First-principles data

HSE06 predicts that monoclinic BiLa$_2$I$_5$ (No. 12) has a computed electronic band gap of 1.20 eV.